DFT results

At the ωB97M-V//r2SCAN+rVV10 level, SiCl4 on α-cristobalite SiO2(101) with 2.4 trimethylsiloxy and 2.4 OH groups per nm² (associative (non-dissociative) adsorption at 0.61 nm⁻²) (remark: not checked against measurements; distant slab atoms move, so it may depend on the cell's size; one of several forms of this termination) shows an electronic adsorption energy ΔE_ads, exothermic negative of -0.44 eV.